First-principles data

PBEsol ΔSCF on r2SCAN+rVV10 geometries predicts that a C atom (in C2H4; bonded to H and C, and to 3 Ta of the surface) of reacted GaEt3 (split into C2H5Ga (on Ta), C2H5 (on Ta), C2H4 (on Ta) and H (on Ta)) on pristine tantalum (110) substrate (areal coverage of 0.81 per square nanometer) (remark: its lab check passed, but had no case like this; other products may be lower) has a core-level C 1s binding energy (from the Fermi level, calibrated to one measured line) of 283.74 eV.
HSE06 on r2SCAN geometries predicts that an O atom (bonded to 1 In and 2 Ga; to 2 In and 2 Ga without the defect; 2.57 Å from the defect) at an O vacancy with one H 2.5 Å away (charge +1; as H on metal; the missing O was bonded to 3 Ga; the metals nearest to the vacant site are Ga at 1.8 Å, Ga at 2.2 Å, Ga at 2.3 Å, Zn at 2.8 Å and Ga at 3.1 Å) in amorphous indium gallium zinc oxide with an atomic ratio of In:Ga:Zn = 1:4:1 (remark: such values missed their lab check; a learned potential made the glass) has a quadrupole coupling C_Q of ¹⁷O of 4.21 MHz.
RPBE//r2SCAN+rVV10 predicts that the etch step (*CH2)SiF2(CH3) + HF(g) + H2O(g) → *CH3 + H2O(g) + SiF3(CH3)(g) (HF breaking the last Si-C back bond, with H2O as the proton's relay) on hydroxylated α-cristobalite SiO2(101) surface with a single-silanol density of 4.9 OH/nm² (1.63 nm² supercell) (remark: not checked against measurements) has a co-adsorption energy of both molecules before reaction (negative if bound) of -0.70 eV, a reaction energy (from the separated reactants to the separated products) of -1.48 eV, a reaction energy (from the separated reactants to the adsorbed products, before desorption) of -1.61 eV and a desorption energy of both gaseous products of 0.13 eV.
LAK on r2SCAN geometries gives an O atom (bonded to 1 In and 3 Zn; 3.15 Å from the defect) at an O vacancy with one H 2.7 Å away (charge -1; as H on metal; the missing O was bonded to 4 Zn; the metals nearest to the vacant site are Zn at 1.6 Å, Zn at 1.7 Å, Zn at 1.7 Å, Zn at 2.8 Å and Zn at 3.1 Å) in amorphous In-Zn oxide (In:Zn = 1:5) (remark: such values missed their lab check; a learned potential made the glass; metals trap two of the electrons, and in HSE06 such forms are almost never as stable as charge +1) a quadrupole coupling C_Q of ¹⁷O of 1.18 MHz.